According to PBEsol on HSE06 geometries, substitutional Pd on the Ti site in rutile TiO2 in P4_2/mnm (charge -2, spin 1, about D2h symmetry, nucleus: Pd with 6 O at 2.10 to 2.16 Å, part of the defect and with the most spin) (remark: transition-metal guests' couplings missed their lab check; the orbital term is left out, and may be large) has an isotropic ¹⁰⁵Pd hyperfine coupling a of 46.6 MHz and a Pd-105 anisotropic hf coupling b (A_parallel = a_iso + 2b) of 3.15 MHz.

At the harmonic transition-state theory on rev-vdW-DF2 level, the elementary step CH3N(CH2)CH2CH(CH3)O* → CH3NCH2CH(CH3)O* + CH2* over Al/Cu-terminated CuAl2(101) (θ phase) (remark: this method missed its lab check on barriers) shows a lg(k_rev/s⁻¹) at 300 °C, site-normalised, unit coverages of 0.3.

At the r2SCAN level, carbon interstitial close to the amorphous Al2O3/amorphous InGaZn4O7 interface (3.5 Å into the amorphous InGaZn4O7 from interface 2, bonded to 3 O at charge +4, bonded to 1 In + 2 O at charge +2) (remark: one site in one model; includes a wider rearrangement of the stack; not converged with the cell's size; the same calculation in HSE06 missed its lab check) shows a Hubbard U of the defect level, U_eff, with q = +3 as the middle charge state of -2.24 eV.

At the level of a mean-field microkinetic model on optB88-vdW//rev-vdW-DF2 (worse than guessing on published processes), thermal atomic layer deposition of iridium from Ir(cod)Cp and H2 on the Ir(100) surface (doses: 10 Pa for 2 s then 100 Pa for 10 s, with 5 s purges, cod: 1,5-cyclooctadiene) (remark: this model missed its lab check; the model has no sink for the precursor's carbon, so any that stays limits growth; no growth of Ir; that may be false, as this functional puts deposition too far uphill) shows a net Ir GPC at 100 °C of 0.00 atoms/nm² and a net Ir GPC at 200 °C of 0.00 atoms/nm².

According to PBEsol on HSE06 geometries, Mg on Hf's site next to Y on Hf's site in monoclinic HfO2 in P21/c (charge 0, spin 1/2, about C1 symmetry, nucleus: O with 3 Hf at 2.05 to 2.14 Å, 3.28 Å from the atom with the most spin) has an isotropic hyperfine parameter a for ¹⁷O of -12.3 MHz, a uniaxial hyperfine constant b of the oxygen-17 nucleus (A∥ = a + 2b) of -17.3 MHz, a ¹⁷O quadrupole coupling constant of 1.03 MHz and a spin density integrated over the atom's Voronoi cell of 0.109 electrons.

According to HSE06 (partly with r2SCAN force constants) + T-matrix, P on N's site in wurtzite GaN in P63mc (neutral) (remark: not checked against measurements) has a frequency of the lowest phonon-scattering resonance, sharp or broad, determined from scattering phase shifts of 4.2 THz.

According to r2SCAN+rVV10, polar orthorhombic ZrO2 (space group Pca2_1) with 6.25% of the cations replaced by Ba and 12.5% by Nb (stress-free, one quasi-random Zr26Nb4Ba2O64 cell, uniform polarization reversal with oxygen crossing the cation planes, through Pbcm) has a mean anion displacement relative to the cations of 0.662 Å and an average effective charge carried by an anion during switching of -2.05 e.

According to optB86b-vdW on r2SCAN geometries, Fe diffusion via vacancies in WSi2 in I4/mmm (on W's site, paired with a vacancy of W) (remark: not checked against measurements; an upper bound; activation energies built on it missed their lab check) has a migration energy in the (001) plane of 6.50 eV, an Em (3D), upper bound of 7.21 eV and a peak energy of the highest impurity–vacancy exchange step, measured from the most strongly bound impurity–vacancy pair of 5.26 eV.